Calculated properties

At the DFT-LDA level, ThHf7C8 (Fm-3m) shows a formation energy of -0.79 eV per atom. According to r2SCAN meta-GGA, Sc9Ti11Si12 (P-62m, #189) has a formation energy of -0.79 eV per atom. According to r2SCAN meta-GGA, Ca16La7BeSb8O48 (P1, #1) has a formation energy of -2.79 eV per atom. At the r²SCAN+rVV10 level, Ac4SbSi2O8Cl (P21/m, #11) shows a formation energy of -3.31 eV per atom.